DFT results

Calculations on ZrCrSbO6 in P4_2nm (at a temperature of 300 K) with r2SCAN+U yield a lattice thermal conductivity of 17 W/(m K), an isotopically pure lattice thermal conductivity of 17 W/(m K), a lattice thermal conductivity in 100 nm grains of 9.3 W/(m K), a lattice thermal diffusivity of 6.3 mm²/s, an isochoric heat capacity of 2.64 MJ/(m³ K) and a heat capacity weighted anharmonic linewidth percent of frequency of 1.0. With DFT (r2SCAN), we obtain for Ba3Sc2O5S in P4/mmm (at 600 K) a lattice thermal conductivity of 1.9 W/(m K), an isotopically pure lattice thermal conductivity of 1.9 W/(m K), a lattice thermal conductivity in 100 nm grains of 1.7 W/(m K), a lattice thermal diffusivity of 0.85 mm²/s, an isochoric heat capacity of 2.22 MJ/(m³ K) and a heat capacity weighted anharmonic linewidth percent of frequency of 6.1. With r2SCAN+U, we obtain for MnHfAs2O8 in I-4m2 (at a temperature of 600 K) a lattice thermal conductivity of 3.6 W/(m K), an isotopically pure lattice thermal conductivity of 3.6 W/(m K), a lattice thermal conductivity in 100 nm grains of 3.0 W/(m K), a lattice thermal diffusivity of 1.1 mm²/s, an isochoric heat capacity of 3.21 MJ/(m³ K) and a heat capacity weighted anharmonic linewidth percent of frequency of 3.7. With r2SCAN+U, we obtain for TiCoY2O6 in P2_1/c (at a temperature of 600 K) a lattice thermal conductivity (a) of 2.7 W/(m K), a lattice thermal conductivity (b) of 2.7 W/(m K) and a lattice thermal conductivity (c) of 2.5 W/(m K). With DFT (r2SCAN), we obtain for Na2LiAlF6 in P21/c (at 300 K) a lattice thermal conductivity (a) of 2.2 W/(m K), a lattice thermal conductivity (b) of 2.1 W/(m K) and a lattice thermal conductivity (c) of 2.3 W/(m K). Calculations on MgFeRhO4 in P4122 (at 300 K) with r2SCAN+U yield a lattice thermal conductivity of 34 W/(m K), an isotopically pure lattice thermal conductivity of 34 W/(m K), a lattice thermal conductivity in 100 nm grains of 12 W/(m K), a lattice thermal diffusivity of 12 mm²/s, an isochoric heat capacity of 2.87 MJ/(m³ K) and a heat capacity weighted anharmonic linewidth percent of frequency of 0.55. Calculations on MgHg2S3 in Imm2 (at 300 K) with r2SCAN+rVV10 yield a lattice thermal conductivity (a) of 1.6 W/(m K), a lattice thermal conductivity (b) of 0.48 W/(m K) and a lattice thermal conductivity (c) of 0.67 W/(m K). Calculations on SnGe2O4 in P4_2/mbc (at a temperature of 600 K) with DFT (r2SCAN) yield a lattice thermal conductivity of 4.3 W/(m K), an isotopically pure lattice thermal conductivity of 4.3 W/(m K), a lattice thermal conductivity in 100 nm grains of 3.0 W/(m K), a lattice thermal diffusivity of 1.6 mm²/s, an isochoric heat capacity of 2.59 MJ/(m³ K) and a heat capacity weighted anharmonic linewidth percent of frequency of 4.9. Calculations on CuPtF6 in P-1 (at 300 K) with DFT (r2SCAN) yield a lattice thermal conductivity of 3.1 W/(m K), an isotopically pure lattice thermal conductivity of 3.1 W/(m K), a lattice thermal conductivity in 100 nm grains of 2.6 W/(m K), a lattice thermal diffusivity of 1.1 mm²/s, an isochoric heat capacity of 2.81 MJ/(m³ K) and a heat capacity weighted anharmonic linewidth percent of frequency of 3.4. With r2SCAN+U, we obtain for NiBiSbO6 in P4_2nm (at a temperature of 300 K) a lattice thermal conductivity (a) of 15 W/(m K), a lattice thermal conductivity (b) of 15 W/(m K) and a lattice thermal conductivity (c) of 16 W/(m K). With DFT (r2SCAN), we obtain for disodium dimolybdate in Cmce (at a temperature of 300 K) a lattice thermal conductivity of 1.6 W/(m K), an isotopically pure lattice thermal conductivity of 1.7 W/(m K), a lattice thermal conductivity in 100 nm grains of 1.5 W/(m K), a lattice thermal diffusivity of 0.74 mm²/s, an isochoric heat capacity of 2.22 MJ/(m³ K) and a heat capacity weighted anharmonic linewidth percent of frequency of 4.1. Calculations on CuTlPO4 in C2/c (at a temperature of 300 K) with DFT (r2SCAN) yield a lattice thermal conductivity (a) of 1.1 W/(m K), a lattice thermal conductivity (b) of 1.5 W/(m K) and a lattice thermal conductivity (c) of 0.68 W/(m K).